Simulation summary

| compound | case | method | H-H distance at the transition state (a bond that the reaction forms) [Å] | Si-H distance at the transition state (a bond that the reaction breaks, shorter of two) [Å] | Si-H distance at the transition state (a bond that the reaction breaks, longer of two) [Å] | lower bound on the transition state's imaginary frequency [cm-1] |
|---|---|---|---|---|---|---|
| chlorine-passivated (2×1) reconstruction of the silicon (001) surface, outside the reaction site | reaction H* + H* → H2(g) (recombinative desorption) at the two atoms of one dimer (Si-H and Si-H), 2.36 nm² supercell | r2SCAN+rVV10 | 0.98 | 1.67 | 2.10 | 899 |